compound & space group & case & functional & remark & result & lab value \\
\hline
MnNiSe$_{3}$ & No. 148 & - & mBEEF & not the ground state; doubtful: it includes the strain energy of another functional's geometry & formation energy -0.30 eV per atom & - \\
Cr$_{23}$C$_{6}$ & No. 225 & Al incorporated on the Cr sublattice (AlCr) (4-fold site), 1 in every 23 substituted & SCAN & - & average DOS within approximately ±0.4 eV of the Fermi level 0.838 states/eV per atom & - \\
HfTi$_{6}$Sn$_{4}$ & No. 166 & neutral Hf vacancy defect (VHf), 44-atom simulation cell & r²SCAN-L & - & average DOS within approximately ±0.4 eV of the Fermi level 1.100 states/eV per atom & - \\
CoPbO6At & P312 & - & DFT (r2SCAN) & - & hole effective mass (harmonic mean over directions) 2.001 m₀ & - \\
HfAu & Pmma & - & DFT (r2SCAN) & - & bulk modulus K 138 GPa & - \\
ordered Cd$_{0.25}$Mg$_{0.125}$Zn$_{0.625}$Te & No. 8 & - & mTASK & - & electron effective mass m* 0.16 m₀ & - \\
WO$_{3}$ (tungsten trioxide) & No. 113 & - & DSH & - & calculated max. energy gap near E$_{F}$ 3.284 eV; calculated occupied-unoccupied gap 3.284 eV & WO3 (phase not stated): band gap = 2.8 eV (indirect, approximate) \\
Sc$_{3}$NiAu$_{2}$ & No. 164 & - & BLYP & - & calculated band gap 0.00 eV & - \\
WInO4 & Cmmm & (010) surface, 10.5 Å film & DFT (r2SCAN) & - & surface energy σ 0.86 J m-2 & - \\
AuCu$_{2}$ & No. 139 & (110) surface, 6.5 Å thick & DFT (r2SCAN) & - & average DOS within approximately ±0.2 eV of the Fermi level 0.260 states/eV per atom & - \\
ZrMo$_{3}$S$_{5}$Te$_{3}$ & No. 156 & neutral Te on the S site (TeS) (site 2 of 5), 36-atom simulation cell & r²SCAN+D3(BJ) & doubtful & total spin moment per cell 2.049 μB & - \\
BaGaGeSb$_{3}$ & No. 11 & - & DFT (r2SCAN) & - & formation energy -0.35 eV per atom & - \\
LaAuS$_{2}$ & No. 51 & - & DFT (r2SCAN) & - & unit-cell parameter a 5.950 Å; lattice parameter b 5.862 Å; length of lattice vector c 5.841 Å & - \\
Cu3Au-type PtNi$_{3}$ & - & Rh incorporated on the Pt sublattice (RhPt), 1 in every 8 substituted & DFT (r2SCAN) & - & average DOS within approximately ±0.4 eV of the Fermi level 1.100 states/eV per atom; spin polarization P close to the Fermi level -67.69 %; largest single-site spin moment (m$_{max}$) 0.908 μB & - \\
Y$_{4}$Rh$_{3}$Au & No. 123 & neutral Y on the Rh site (YRh) (site 2 of 2), 32-atom host supercell, chemical potentials taken from the elemental phases & optB88-vdW & doubtful: it includes the strain energy of another functional's geometry & defect formation energy 3.37 eV & - \\
In2GaBNP3 & P1 & - & PBEsol+D3(BJ) & doubtful: it includes the strain energy of another functional's geometry & formation energy referenced to the Cm phases of Ga$_{3}$BNP$_{3}$ and In$_{3}$BNP$_{3}$ -8.099 meV per atom & - \\
ordered Mg$_{0.2}$Zn$_{0.8}$Se$_{0.2}$Te$_{0.3}$S$_{0.5}$ & No. 6 & - & SevenNet-l3i5 (machine-learned potential) & - & shear modulus (VRH average) 19.87 GPa; VRH Young's modulus 53.23 GPa; maximum zone-centre phonon frequency ω$_{max}$ of the modelled cell 330.8 cm-1; formation energy referenced to the R3m phases of MgZn$_{4}$SeTe$_{4}$ and MgZn$_{4}$SeS$_{4}$ 12.50 meV per atom; ν (Hill average) 0.339; longitudinal sound speed in the polycrystalline material 4.328 km/s & - \\
Sn$_{2}$Si$_{5}$Ge$_{7}$ & No. 1 & - & DFT (r2SCAN) & - & unit-cell parameter a 4.032 Å; lattice parameter b 9.033 Å; length of lattice vector c 9.872 Å & - \\
SrSn2Se3 & C2/m & - & optB88-vdW & - & calculated max. energy gap near E$_{F}$ 0.751 eV; calculated occupied-unoccupied gap 0.751 eV & - \\
Au$_{3}$In$_{5}$Sb & No. 44 & (100) surface, 9.3 Å thick & DFT (r2SCAN) & - & electron work function 4.38 eV & - \\
ordered GaAs$_{0.25}$Sb$_{0.75}$ & No. 115 & Pb incorporated on the Ga sublattice (PbGa) (next to 2 As and 2 Sb), 1 in every 16 substituted & DFT (LDA) & doubtful: it includes the strain energy of another functional's geometry & ΔE$_{sub}$ 1.07 eV & - \\
SrCaCo$_{4}$GaB$_{3}$ & No. 5 & - & DFT (r2SCAN) & doubtful: the cell and its end members may not have kept one structure & formation energy referenced to the F222 phases of SrCaCo$_{4}$Ga$_{4}$ and SrCaCo$_{4}$B$_{4}$ 64.78 meV per atom & - \\
NaTl$_{2}$CrCl$_{6}$ & No. 164 & (11$\bar{2}$0) surface, 13.8 Å thick & r²SCAN+rVV10 & doubtful: it includes the strain energy of another functional's geometry & surface energy σ 0.18 J m-2 & - \\
tetragonal barium molybdate & - & (001) surface, 12.6 Å thick & HISS & - & calculated band gap 6.35 eV & bulk BaMoO4 (scheelite, I41/a): optical gap = 4.47 eV (powder, ball-milled 30 min at 850 rpm, crystallite size 27 nm, UV-Vis absorption) \\
monoclinic zirconia & No. 14 & Lu incorporated on the Zr sublattice (LuZr), Lu doping level: 25% & AM05 & - & total spin moment per cell 0.986 μB; largest single-site spin moment (m$_{max}$) 0.230 μB & - \\
Zn2ZrF8 & C2/m & (001) surface, 8.5 Å film & SCAN+rVV10 & - & calculated band gap 5.43 eV & - \\
B$_{4}$P$_{2}$AsSb & No. 160 & - & vdW-DF2 & doubtful: it includes the strain energy of another functional's geometry & formation energy 0.07 eV per atom & - \\
La$_{2}$Rh$_{2}$In & No. 127 & Y incorporated on the La sublattice (YLa), 1 in every 12 substituted & hybrid DFT (HSE06) & - & average DOS within approximately ±0.4 eV of the Fermi level 0.494 states/eV per atom & - \\
HfMnIrRh & No. 216 & neutral Rh on the Mn site (RhMn), 32-atom host supercell, chemical potentials taken from the elemental phases & SevenNet-0 (machine-learned potential) & - & defect formation energy -0.05 eV & - \\
Y$_{3}$ZnN & No. 62 & Cu incorporated on the Zn sublattice (CuZn), 1 in every 8 substituted & PET-OMat-S (machine-learned potential) & - & ΔE$_{sub}$ 0.50 eV & - \\
Ba$_{2}$ScAgO$_{4}$ & No. 123 & Ti incorporated on the Sc sublattice (TiSc), 1 in every 4 substituted & hybrid DFT (HSE06) & - & calculated max. energy gap near E$_{F}$ 3.296 eV; calculated occupied-unoccupied gap 0.000 eV & - \\
SrWO$_{4}$ (strontium tungstate) & No. 15 & Ti incorporated on the Sr sublattice (TiSr), 1 in every 4 substituted & RS-DDH & - & calculated max. energy gap near E$_{F}$ 3.626 eV; calculated occupied-unoccupied gap 1.780 eV; total spin moment per cell 2 μB; largest single-site spin moment (m$_{max}$) 1.393 μB & - \\